According to G0W0@ωB97X-D3(BJ)//ωB97X-D3(BJ), gaseous tBu-dad (name: 1,4-di-tert-butyl-1,4-diazabutadiene) (remark: not checked against measurements) has a binding energy of occupied level 18 counted down from the HOMO, degenerate levels counted once of 21.4 eV, a binding energy of occupied level 19 counted down from the HOMO, degenerate levels counted once of 22.4 eV, a binding energy of occupied level 20 counted down from the HOMO, degenerate levels counted once of 24.9 eV, a binding energy of occupied level 21 counted down from the HOMO, degenerate levels counted once of 25.4 eV, a binding energy of occupied level 22 counted down from the HOMO, degenerate levels counted once of 28.1 eV and a binding energy of occupied level 23 counted down from the HOMO, degenerate levels counted once of 28.7 eV.